{"formula": "4H-SiC (P63mc) with a substitutional Ti concentration of 1.3×10²¹/cm³ (2.78% of C lattice sites)", "case": "r2SCAN cell dimensions of the dopant-free crystal, periodic neutral dopants, k site 4-fold coordinated by Si, local point group m, spin-orbit effects excluded", "xc": "TASK on r2SCAN geometries", "remark": "not checked against measurements", "theoretical mean energy of the second-lowest Ti d level in the gap (above the valence band edge) [eV]": 2.05, "theoretical bottom of the second-lowest Ti d level in the gap (above the valence band edge) [eV]": 1.84, "theoretical top of the second-lowest Ti d level in the gap (above the valence band edge) [eV]": 2.16, "filling of the second-lowest Ti d level in the gap [%]": 100, "share on Ti of the second-lowest Ti d level in the gap [%]": 48}